compound	system	functional	result
intermediate of the aqueous Si(OH)3-OSiH3 + OH⁻ reaction (Si–O cleavage, SiO2 cluster model)	6 further explicit waters, etchant at 1 mol/L, associative path; at this point: adduct	B3LYP-D4/C-PCM	Si-O distance (bond to the leaving group) 1.790 Å
Si(OH)3-OSi(OH)3 (SiO2 cluster model) + H2O at TS1 of aqueous Si-O bond cleavage	6 further explicit waters, in pure water, associative path; at this point: Si-O forms	B3LYP-D4/C-PCM	Si-O distance (bond to the leaving group) 1.637 Å; magnitude of the imaginary frequency 96 cm-1; Si-O distance (forming bond) 2.187 Å; angle between the forming bond and the bond to the leaving group 85 degrees
the first transition state in the aqueous cleavage of the Si-O bond of SiF3-OAl(OH)3⁻ (a cluster model of a silicate of Al) by water (helped by H3PO4)	3 further explicit waters, etchant at 1 mol/L, associative path; at this point: Si-O forms and H transfer	B3LYP-D4/C-PCM	Si-O distance (bond to the leaving group) 1.572 Å; magnitude of the imaginary frequency 178 cm-1; Si-O distance (forming bond) 2.169 Å; angle between the forming bond and the bond to the leaving group 86 degrees
second saddle point on the path by which water cleaves the Si–O bond of the SiO2 model compound Si(OSiH3)(OH)2-OH in aqueous solution	3 further explicit waters, in pure water, associative path; at this point: 2 H transfers	B3LYP-D4/C-PCM	Si-O distance (bond to the leaving group) 1.700 Å; magnitude of the imaginary frequency 658 cm-1
the intermediate in the aqueous cleavage of the Si-O bond of Si(OH)2-O in the ring Si(OH)2O(SiH2O) (a cluster model of strained SiO2) by H3PO4	3 further explicit waters, etchant at 1 mol/L, associative path; at this point: adduct	B3LYP-D4/C-PCM	Si-O distance (bond to the leaving group) 1.821 Å
fifth transition state in the aqueous cleavage of the Si-O bond of Si(OH)F2-OSiH3 (a cluster model of SiO2) by F⁻	4 further explicit waters, etchant at 1 mol/L, associative path; at this point: Si-O breaks	B3LYP-D4/C-PCM	Si-O distance (bond to the leaving group) 2.538 Å; magnitude of the imaginary frequency 34 cm-1
intermediate of the aqueous Si(OH)3-OSi(OH)2F + OH⁻ reaction (Si–O cleavage, SiO2 cluster model)	3 further explicit waters, etchant at 1 mol/L, associative path; at this point: adduct	B3LYP-D4/C-PCM	Si-O distance (bond to the leaving group) 1.755 Å
second transition state in the aqueous cleavage of the Si-O bond of Si(OH)3-OGa(OH)2(H2O) (a cluster model of a silicate of Ga) by water (helped by H3PO4)	3 further explicit waters, etchant at 1 mol/L, associative path; at this point: Si-O breaks	B3LYP-D4/C-PCM	Si-O distance (bond to the leaving group) 2.318 Å; magnitude of the imaginary frequency 144 cm-1
the first intermediate in the aqueous cleavage of the Si-O bond of Si(OH)F2-OSi(OH)3 (a cluster model of SiO2) by HF with HCl	3 further explicit waters, etchant at 1 mol/L, its parts already together, associative path; at this point: adduct	B3LYP-D4/C-PCM	Si-O distance (bond to the leaving group) 1.651 Å
third intermediate in the aqueous cleavage of the Si-O bond of SiF3-OSiH3 (a cluster model of SiO2) by acid hydrolysis with H3O⁺	6 further explicit waters, etchant at 1 mol/L, associative path; at this point: adduct	B3LYP-D4/C-PCM	Si-O distance (bond to the leaving group) 1.874 Å
the first intermediate in the aqueous cleavage of the Si-O bond of SiF3-OTi(OH)3 (a cluster model of a silicate of Ti) by H3PO4	3 further explicit waters, etchant at 1 mol/L, associative path; at this point: adduct	B3LYP-D4/C-PCM	Si-O distance (bond to the leaving group) 1.645 Å
first TS of acid hydrolysis of the Si–O bond of Si(OH)2F–OSi(OH)3 (SiO2 cluster model) with H3O⁺ in aqueous solution	1 further explicit water, etchant at 1 mol/L, associative path; at this point: Si-O forms	B3LYP-D4/C-PCM	Si-O distance (bond to the leaving group) 1.624 Å; magnitude of the imaginary frequency 111 cm-1; Si-O distance (forming bond) 2.224 Å; angle between the forming bond and the bond to the leaving group 83 degrees
third intermediate in the aqueous cleavage of the Si-O bond of SiF3-OGa(OH)2(H2O) (a cluster model of a silicate of Ga) by HF	3 further explicit waters, etchant at 1 mol/L, associative path; at this point: adduct	B3LYP-D4/C-PCM	Si-O distance (bond to the leaving group) 1.821 Å
INT2 for Si–O bond cleavage in Si(OSiH3)(OH)2-OSiH3 (SiO2 cluster model) by aqueous HF2⁻	6 further explicit waters, etchant at 1 mol/L, associative path; at this point: adduct	B3LYP-D4/C-PCM	Si-O distance (bond to the leaving group) 2.001 Å; Si-F distance (new bond) 1.679 Å; angle between the new bond and the bond to the leaving group 177 degrees
second transition state in the aqueous cleavage of the Si-O bond of Si(C(CH3)3)(OH)2-OSiH3 (a cluster model of a low-k film or a silane's monolayer) by HF	3 further explicit waters, etchant at 1 mol/L, associative path; at this point: H transfer	B3LYP-D4/C-PCM	Si-O distance (bond to the leaving group) 1.876 Å; magnitude of the imaginary frequency 587 cm-1
gas-phase proton-transfer reaction SiBr2(OH)2 + H2O → SiBr(OH)3 + HBr	-	ωB97X-D3(BJ)	Si-O distance (new bond in the first product) 1.62 Å; Si-O Mayer bond order (new bond in the first product) 1.30; Hirshfeld charge on the Si in the first product 0.51 e; H-Br distance (new bond in the second product) 1.42 Å; H-Br Mayer bond order (new bond in the second product) 0.99
first transition state for Si–O bond cleavage in Si(OH)3-OSi(OH)3 (SiO2 cluster model) by HF in water	no further explicit waters, etchant at 1 mol/L, associative path; at this point: Si-F forms and H transfer	B3LYP-D4/C-PCM	Si-O distance (bond to the leaving group) 1.609 Å; magnitude of the imaginary frequency 258 cm-1; Si-F distance (forming bond) 2.276 Å; angle between the forming bond and the bond to the leaving group 86 degrees
third transition state in the aqueous cleavage of the Si-O bond of Si(NH2)3-OSiH3 (a cluster model of silicon oxynitride) by F⁻ with NH4⁺	3 further explicit waters, etchant at 1 mol/L, its parts already together, associative path; at this point: Si-F forms	B3LYP-D4/C-PCM	Si-O distance (bond to the leaving group) 1.673 Å; magnitude of the imaginary frequency 92 cm-1; Si-F distance (forming bond) 2.618 Å; angle between the forming bond and the bond to the leaving group 78 degrees
fourth intermediate in the aqueous cleavage of the Si-O bond of SiF3-OHf(OH)3 (a cluster model of a silicate of Hf) by water	3 further explicit waters, in pure water, associative path; at this point: adduct	B3LYP-D4/C-PCM	Si-O distance (bond to the leaving group) 1.863 Å
SiF3-OSi(OH)F2 + H2O + H3PO4 (aq), TS3 of Si-O hydrolysis, SiO2 cluster model	3 further explicit waters, etchant at 1 mol/L, associative path; at this point: H transfer	B3LYP-D4/C-PCM	Si-O distance (bond to the leaving group) 1.925 Å; magnitude of the imaginary frequency 291 cm-1
second transition state in the aqueous cleavage of the Si-O bond of Si(CH3)2(OH)-OSi(OH)3 (a cluster model of a low-k organosilicate) by HF with HCl	3 further explicit waters, etchant at 1 mol/L, its parts already together, associative path; at this point: Si-O breaks and 2 H transfers	B3LYP-D4/C-PCM	Si-O distance (bond to the leaving group) 1.990 Å; magnitude of the imaginary frequency 640 cm-1
first transition state in the aqueous cleavage of the Si-O bond of SiF3-OGa(OH)2(H2O) (a cluster model of a silicate of Ga) by water	3 further explicit waters, in pure water, associative path; at this point: Si-O forms and H transfer	B3LYP-D4/C-PCM	Si-O distance (bond to the leaving group) 1.606 Å; magnitude of the imaginary frequency 610 cm-1; Si-O distance (forming bond) 1.898 Å; angle between the forming bond and the bond to the leaving group 91 degrees
gas-phase protolysis Si(CH3)4 + CH3C(O)OH → Si(CH3)3(OC(CH3)(O)) + CH4	-	ωB97X-D3(BJ)	Si-O distance (new bond in the first product) 1.71 Å; Si-O Mayer bond order (new bond in the first product) 1.00; Hirshfeld charge on the Si in the first product 0.45 e; H-C distance (new bond in the second product) 1.10 Å; H-C Mayer bond order (new bond in the second product) 1.00
the first transition state in the aqueous cleavage of the Si-O bond of Si(OSiH3)F2-OSiH3 (a cluster model of SiO2) by HF2⁻	1 further explicit water, etchant at 1 mol/L, associative path; at this point: Si-F forms	B3LYP-D4/C-PCM	Si-O distance (bond to the leaving group) 1.612 Å; magnitude of the imaginary frequency 152 cm-1; Si-F distance (forming bond) 2.280 Å; angle between the forming bond and the bond to the leaving group 81 degrees
the first transition state in the aqueous cleavage of the Si-O bond of Si(OSiH3)F2-OSiH3 (a cluster model of SiO2) by H3PO4	2 further explicit waters, etchant at 1 mol/L, associative path; at this point: Si-O forms	B3LYP-D4/C-PCM	Si-O distance (bond to the leaving group) 1.619 Å; magnitude of the imaginary frequency 89 cm-1; Si-O distance (forming bond) 2.154 Å; angle between the forming bond and the bond to the leaving group 84 degrees
third intermediate (INT3) in the aqueous hydrolysis of the Si-O bond of Si(OH)2F-OSi(OH)3, a cluster model of SiO2	4 further explicit waters, in pure water, associative path; at this point: adduct	B3LYP-D4/C-PCM	Si-O distance (bond to the leaving group) 1.890 Å
the transition state in the aqueous cleavage of the Si-O bond of Si(CH2Cl)(CH3)2-OSiH3 (a cluster model of a silylated oxide or low-k film) by H3PO4	3 further explicit waters, etchant at 1 mol/L, direct path with no adduct; at this point: Si-O forms, Si-O breaks and 3 H transfers	B3LYP-D4/C-PCM	Si-O distance (bond to the leaving group) 1.871 Å; magnitude of the imaginary frequency 593 cm-1; Si-O distance (forming bond) 2.058 Å; angle between the forming bond and the bond to the leaving group 176 degrees
the intermediate in the aqueous cleavage of the Si-O bond of Si(CH3)2(OH)-OSi(OH)3 (a cluster model of a low-k organosilicate) by H2F3⁻	3 further explicit waters, etchant at 1 mol/L, associative path; at this point: adduct	B3LYP-D4/C-PCM	Si-O distance (bond to the leaving group) 2.041 Å; Si-F distance (new bond) 1.792 Å; angle between the new bond and the bond to the leaving group 172 degrees
first transition state in the aqueous cleavage of the Si-O bond of Si(CH2OH)(OH)2-OSiH3 (a cluster model of a low-k film or a silane's monolayer) by HF2⁻	3 further explicit waters, etchant at 1 mol/L, associative path; at this point: Si-F forms	B3LYP-D4/C-PCM	Si-O distance (bond to the leaving group) 1.683 Å; magnitude of the imaginary frequency 140 cm-1; Si-F distance (forming bond) 2.160 Å; angle between the forming bond and the bond to the leaving group 178 degrees
product complex of the gas-phase ligand exchange Cu(acac)2 + Si2H6 → CuH(acac) + CH3C(O)CHC(CH3)OSiH2SiH3	doublet; acac: acetylacetonate	ωB97X-D3(BJ)	Si-O distance (bond that the reaction forms) 1.70 Å; Si-O Mayer bond order (bond that the reaction forms) 1.08
the third transition state in the aqueous cleavage of the Si-O bond of Si(OH)F2-OSi(OH)3 (a cluster model of SiO2) by two HF	3 further explicit waters, etchant at 1 mol/L, its parts already together, associative path; at this point: Si-F forms and H transfer	B3LYP-D4/C-PCM	Si-O distance (bond to the leaving group) 1.666 Å; magnitude of the imaginary frequency 106 cm-1; Si-F distance (forming bond) 2.528 Å; angle between the forming bond and the bond to the leaving group 81 degrees
second transition state for Si–O bond cleavage in Si(OSiH3)F2-OSiH3 (SiO2 cluster model) by H3PO4 in aqueous solution	6 further explicit waters, etchant at 1 mol/L, associative path; at this point: 3 H transfers	B3LYP-D4/C-PCM	Si-O distance (bond to the leaving group) 1.806 Å; magnitude of the imaginary frequency 396 cm-1